DFT results

Crystal & Symmetry & Method & Remark & Result \\
\hline
O6 Ti1 W1 Zn2 & R3 & HSE06 & - & calculated minimum vertical gap between the valence and conduction bands 1.12 eV \\
C$_{12}$H$_{16}$BrFN$_{2}$Pd & P-1 & HSE06 & - & calculated minimum vertical gap between the valence and conduction bands 4.48 eV; calculated band-gap energy (incl. SOC) 4.39 eV \\
Ge2 Mg1 O6 Sr1 & C2/c & HSE06 & - & calculated minimum vertical gap between the valence and conduction bands 5.19 eV; calculated band-gap energy (incl. SOC) 5.02 eV \\
C$_{6}$H$_{18}$Cl$_{2}$O$_{6}$P$_{2}$Pd & Cc & HSE06 & - & calculated minimum vertical gap between the valence and conduction bands 4.57 eV; calculated band-gap energy (incl. SOC) 4.53 eV \\
NbP2O7 & P21 & r²SCAN & - & calculated minimum vertical gap between the valence and conduction bands 0.53 eV \\
ilmenite-type ZnSiO3 & R-3 & HSE06 & - & calculated minimum vertical gap between the valence and conduction bands 6.18 eV; calculated band-gap energy (incl. SOC) 5.96 eV \\
Cu1 Mg1 O12 P3 Ti1 & R3c & r²SCAN & - & calculated minimum vertical gap between the valence and conduction bands 1.18 eV \\
Ba1 F12 V2 & C2 & HSE06 & - & calculated minimum vertical gap between the valence and conduction bands 4.98 eV; calculated band-gap energy (incl. SOC) 4.97 eV \\
C4HN7O3 & P21/c & HSE06 & - & calculated minimum vertical gap between the valence and conduction bands 3.41 eV; calculated band-gap energy (incl. SOC) 3.25 eV \\
Rb2PbNp2Se6 & C2/m & r2SCAN+rVV10 & - & calculated minimum vertical gap between the valence and conduction bands 1.02 eV; calculated band-gap energy (incl. SOC) 0.91 eV \\
Fr2 H6 Pt1 & Fm-3m & HSE06 & - & calculated minimum vertical gap between the valence and conduction bands 4.87 eV; calculated band-gap energy (incl. SOC) 4.82 eV; calculated E$_{g}$^dir (with SOC) 4.82 eV \\
Li4IrTcO6 & C2 & HSE06 & - & calculated minimum vertical gap between the valence and conduction bands 1.93 eV \\
Cs1 K1 O1 Se2 Si1 & P-1 & HSE06 & - & calculated minimum vertical gap between the valence and conduction bands 4.02 eV; calculated band-gap energy (incl. SOC) 3.66 eV \\
C$_{12}$H$_{8}$N$_{4}$Nd$_{2}$O$_{14}$ & C2/c & r2SCAN+rVV10 & 4f levels left out & calculated minimum vertical gap between the valence and conduction bands 3.67 eV \\
K4GaBr7 & C2 & HSE06 & - & calculated minimum vertical gap between the valence and conduction bands 3.96 eV; calculated band-gap energy (incl. SOC) 3.89 eV \\
C$_{18}$H$_{18}$Cl$_{2}$N$_{2}$ & P2$_{1}$/c & r2SCAN+rVV10 & - & calculated minimum vertical gap between the valence and conduction bands 2.65 eV \\
potassium tetrachlorocobaltate & P2$_{1}$/m & HSE06 & - & calculated minimum vertical gap between the valence and conduction bands 4.74 eV \\
C$_{14}$H$_{11}$CrNO$_{2}$ & P-1 & HSE06 & - & calculated minimum vertical gap between the valence and conduction bands 2.80 eV; calculated band-gap energy (incl. SOC) 2.77 eV \\
Cl1 Cs2 I5 Sn1 & I4mm & HSE06 & - & calculated minimum vertical gap between the valence and conduction bands 1.01 eV; calculated band-gap energy (incl. SOC) 0.86 eV; calculated E$_{g}$^dir (with SOC) 0.86 eV \\
O6 Si1 Sr1 Te1 & P-31c & HSE06 & - & calculated minimum vertical gap between the valence and conduction bands 5.56 eV; calculated band-gap energy (incl. SOC) 5.45 eV; calculated E$_{g}$^dir (with SOC) 5.56 eV \\
silver tetraiodozincate & Pmn2$_{1}$ & HSE06 & - & calculated minimum vertical gap between the valence and conduction bands 3.20 eV; calculated band-gap energy (incl. SOC) 2.90 eV; calculated E$_{g}$^dir (with SOC) 2.90 eV \\
KAg3F4 & Pm-3n & r²SCAN & - & calculated minimum vertical gap between the valence and conduction bands 0.59 eV \\
Ti2Pt2GaSb & I-42d & r²SCAN & - & calculated minimum vertical gap between the valence and conduction bands 0.92 eV; calculated band-gap energy (incl. SOC) 0.81 eV \\
Al1 S4 Se4 Ti4 & F-43m & r²SCAN & - & calculated minimum vertical gap between the valence and conduction bands 0.28 eV \\
Ba6Bi2SbP & P21/c & r2SCAN+rVV10 & - & calculated minimum vertical gap between the valence and conduction bands 0.94 eV; calculated band-gap energy (incl. SOC) 0.77 eV \\
P2 S7 Sc1 Tl1 & C2 & HSE06 & - & calculated minimum vertical gap between the valence and conduction bands 3.03 eV; calculated band-gap energy (incl. SOC) 2.89 eV; calculated E$_{g}$^dir (with SOC) 3.01 eV \\
Rb$_{2}$Co(SeO$_{4}$)$_{2}$·6H$_{2}$O & P2$_{1}$/c & HSE06 & - & calculated minimum vertical gap between the valence and conduction bands 4.67 eV \\
Ca1 Cl8 Cs6 & R-3 & HSE06 & - & calculated minimum vertical gap between the valence and conduction bands 6.21 eV; calculated band-gap energy (incl. SOC) 6.09 eV \\
Cl6 Mg1 U1 & C2/m & HSE06 & - & calculated minimum vertical gap between the valence and conduction bands 3.16 eV \\
In2 K3 O6 Rh1 & C2/m & r²SCAN & - & calculated minimum vertical gap between the valence and conduction bands 2.29 eV \\
Br3 Li13 N10 P4 & Fm-3m & HSE06 & - & calculated minimum vertical gap between the valence and conduction bands 4.85 eV; calculated band-gap energy (incl. SOC) 4.74 eV \\
C23H15BrO & P21 & HSE06 & - & calculated minimum vertical gap between the valence and conduction bands 3.17 eV; calculated band-gap energy (incl. SOC) 3.08 eV \\